DFT results

According to transition-state theory with Eckart tunneling on ωB97M-V//ωB97X-D3(BJ), the gas-phase insertion Si(CH3)3(N(CH3)2) + SiH2 → CH3N(CH3)Si(CH3)2SiH2CH3 (remark: this method missed its lab check on rates; may be far slower at low pressure) has a log10 of the reaction efficiency k/k<sub>coll</sub> at 100 °C in the high-pressure limit of -10.4, a log10 of the reaction efficiency k/k<sub>coll</sub> at 200 °C in the high-pressure limit of -9.5, a log10 of the reaction efficiency k/k<sub>coll</sub> at 300 °C in the high-pressure limit of -8.9 and a log10 of the reaction efficiency k/k<sub>coll</sub> at 400 °C in the high-pressure limit of -8.4.